The ligand transfer F* + SiCl(CH3)3 → Cl* + SiF(CH3)3, which hands Cl to a top Al atom (originally bonded to 5 F) on α-AlF3(01-12) at its fivefold site (1.92 nm² cell) was studied in RPBE//r²SCAN+rVV10 (remark: not checked against measurements), where its energy of the most strongly bound state found (relative to the separated reactants) equals -0.61 eV.